According to PET-OMat-S (machine-learned potential), LaZn3Si2 [P6/mmm, No. 191] has an average volume per atom of 18.6 Å3/atom.